Simulation summary

With r²SCAN, we obtain for Al3InPAs3 in Cm a mean separation ⟨d⟩ between indium and its 6 closest neighbors of 2.774 Å and a mean separation ⟨d⟩ between aluminum and its 6 closest neighbors of 2.629 Å.